MgAl2O4 with an amorphous structure, reaction Mg-O + HF → Mg-F + H-O of one molecule with one Mg-O bond, a single bond of length 1.96 Å selected for low TS energy, target Mg bound to 5 O, departing O bound to 2 Al plus 1 Mg at 109° and 133° from the bond by transition-state theory on r2SCAN+rVV10 (remark: not checked against measurements; a learned potential made the glass; other bonds change too; may be several orders of magnitude too high; the search is unsure in glasses with a metal; rough, as the saddle's unstable mode wasn't resolved; the attacked bond doesn't fully break; no tunnelling or back reaction) → log₁₀ k_eff (effective rate per bond in s⁻¹, equilibrium with 1 bar gas, 25 °C) 9.1
wurtzite ZnO (P63mc), Ag on Zn's site next to Si on Zn's site, charge +2, C1 symmetry, local vibrational mode: the highest of 4, mainly a stretch of O-Si by r2SCAN (remark: its lab check passed, but had no case like this) → vibrational frequency in the harmonic approximation 892 1/cm, harmonic frequency with the defect's ²⁸Si replaced by ³⁰Si 880 1/cm, ω_harm (¹⁶O→¹⁸O, one O at 1.63 Å from defect Si) 866 1/cm
4H-SiC (P63mc), O on C's site next to Sc on Si's site, 4H polytype, charge 0, spin 1/2, on the hexagonal site of C and the quasi-cubic site of Si, about C1 symmetry, nucleus: Sc with 1 O at 2.05 Å and 3 C at 2.11 to 2.15 Å, part of the defect, 3.05 Å from the atom with the most spin by PBEsol on HSE06 geometries (remark: transition-metal guests' couplings missed their lab check) → isotropic component of the ⁴⁵Sc hyperfine interaction 24.8 MHz, b(⁴⁵Sc) (where A∥ = a + 2b) 12.8 MHz
clean Pd(111) surface, C atom (bonded to 3 H and N; one of 8 alike) of intact adsorbed Hf(NMe2)4, surface concentration Γ = 0.95 nm⁻² by r2SCAN+rVV10 → d_min(C–H) 1.09 angstrom, longest C–H bond length 1.10 angstrom, C-N bond distance 1.47 angstrom, vertical offset Δz from the highest non-H atom of the pre-adsorption surface 2.8 angstrom
adsorbate-free monoclinic ZrO2(-111), band of the Mo-O stretch of O bonded to Mo and Zr (the lower in wavenumber of 2 such; one mode per cell) at the reacting site after the step MoO2Cl2 → MoO2Cl* + Cl*, in-plane cell area of 1.3 nm² by r2SCAN+rVV10 (remark: the product may have lower forms) → mean bond length ⟨r⟩ of the stretching bonds 1.758 angstrom, bond-projected interatomic force constant in Cartesian coordinates 33.2 eV/Å²
amorphous gallium zinc oxide with an atomic Ga:Zn ratio of 1:2, Zn atom (bonded to 4 O; 3.62 Å from the defect) at an O vacancy holding one H (charge +1; as H on metal; the missing O was bonded to 2 Ga and 1 Zn; nearest metals Zn at 1.9 Å, Ga at 2.0 Å, Ga at 2.4 Å, Zn at 3.2 Å and Ga at 3.3 Å) by r2SCAN (remark: such values missed their lab check; a learned potential made the glass; the sign means little, as η is near 1) → ⁶⁷Zn quadrupole coupling constant (C_Q) 14.0 MHz, electric field gradient asymmetry parameter 0.97
gaseous Sc(NH2)(NEtMe)2⁺, doublet, rearranged, cation of: amidobis(ethylmethylamido)scandium by ωB97X-D3(BJ) → ZPE 6.652 eV
amorphous InGaZnO4 with 6.9 OH per nm², band of the bend of OH bonded to Ga and In (the 3rd highest in wavenumber of 3 such; one mode per cell) at the reacting site after the step O-H* + MoO2Cl2 → O-MoO2Cl* + HCl, 1.2 nm² cell by r2SCAN+rVV10 (remark: such values missed their lab check in r2SCAN+rVV10; one small patch, and a learned potential made the glass; the product may have lower forms) → vibrational frequency in the harmonic approximation 652 1/cm, harmonic frequency of the deuterated isotopologue (D replacing H) 464 1/cm
Rh thermal ALD on Rh(111) (precursor: Rh(C5H4Et)(CO)2, reactant: (CH3)3CNH2), doses: 10 Pa for 2 s then 100 Pa for 10 s, with 5 s purges by a mean-field microkinetic model on rev-vdW-DF2 (worse than guessing on published processes) (remark: this model missed its lab check; the model has no sink for the precursor's carbon, so any that stays limits growth; no growth of Rh, with solid C favoured; that may be false, as this functional puts deposition too far uphill; not yet steady) → net growth per cycle (GPC) of Rh at 400 °C 0.036 atoms/nm²
barium stannate (Pm-3m, no. 221), cubic perovskite, uniaxial tension along [100], lateral stresses relaxed by r2SCAN (remark: past the first instability in r2SCAN) → lateral strain ε_lat normal to the plane containing the load axis and [010] at 7.5% longitudinal tensile strain -1.5 %, lateral strain ε_lat normal to the plane containing the load axis and [010] at 10% longitudinal tensile strain -2.0 %, lateral strain ε_lat normal to the plane containing the load axis and [010] at 12.5% longitudinal tensile strain -2.3 %, lateral strain ε_lat normal to the plane containing the load axis and [010] at 15% longitudinal tensile strain -2.7 %, lateral strain ε_lat normal to the plane containing the load axis and [010] at 17.5% longitudinal tensile strain -3.0 %, lateral strain ε_lat normal to the plane containing the load axis and [010] at 20% longitudinal tensile strain -3.3 %
corundum (alumina), Ca_{Al}–Cl_{O}, charge +2, spin 1, about C1 symmetry, nucleus: Ca with 7 O at 2.09 to 2.84 Å and 1 Cl at 2.50 Å, part of the defect, 4.04 Å from the atom with the most spin by PBEsol on HSE06 geometries → eQV_zz/h for ⁴³Ca -3.88 MHz, local spin population from Voronoi analysis 0.034 electrons
bare Ir(111), band of the rock of CH3 bonded to N (the 4th highest in wavenumber of 4 such; 5 modes per cell) at the reacting site after the step Hf(NMe2)4 → Hf(NMe2)3* + NMe2*, 1.0 nm² cell by PBEsol (remark: such values missed their lab check in r2SCAN+rVV10; the product may have lower forms) → intensity-weighted mean harmonic frequency 1036 1/cm
aqueous cleavage of the Sn-O bond of Sn(OH)3-OSn(OH)2CH3 (a cluster model of a tin-oxo resist) by acid hydrolysis with H3O⁺, with 3 extra water molecules treated explicitly, 1 mol L⁻¹ etchant, via hydrolysis by ωB97M-V/C-PCM//B3LYP-D4 (remark: this method missed its lab check; the change with temperature is unreliable; the metal has fewer neighbors than in many solids, so may react far more easily than its film; the metal may hold too few waters; ωB97M-V's barriers on metals are below measured ones; forms with a further bridge, which can be much lower, were left out) → log10 of the Eyring rate constant per bond (s⁻¹) at 80 °C and 1 M etchant 6.8, log10 of the Eyring rate constant per bond (s⁻¹) at 160 °C and 1 M etchant 7.7
V_O in amorphous Ga-Zn-O (Ga:Zn = 1:5 at. ratio), mean of the samples by HSE06 (relaxed in HSE06) + transition-state theory with r2SCAN prefactors (remark: a learned potential made the glass; not checked against measurements) → common logarithm of the defect's diffusion coefficient in cm² s⁻¹, charge state +2, 100 °C -22.5
amorphous Si3N4 with 4.3 NH2 and 4.3 NH per nm², reaction N-H* + SiH3(NiPr2) → N-SiH3* + HNiPr2 (first ligand exchange), in-plane supercell area of 1.16 nm² by HSE06-D3(BJ)//r2SCAN+rVV10 (remark: one patch of a glass that a learned potential made) → calculated gap between the highest occupied and lowest unoccupied levels of the unreacted thin slab (surface states included) 4.34 eV, slab HOMO energy vs. vacuum before reaction -5.18 eV, vacuum-referenced LUMO level of the slab prior to the reaction -0.83 eV
atomic I adsorbed on Si-terminated NiSi2(111) precovered with 7.8 Cl per nm², 1.15 nm² cell by r2SCAN+rVV10//rev-vdW-DF2 (remark: the same calculation in rev-vdW-DF2 missed its lab check on clean surfaces; the surface itself rearranges; the layer rearranges into a higher form than its reference, and a lower one may exist) → adsorbate binding energy (negative = attractive) -0.96 eV, change in E_ads with respect to the pristine surface (positive = less strongly bound) 1.63 eV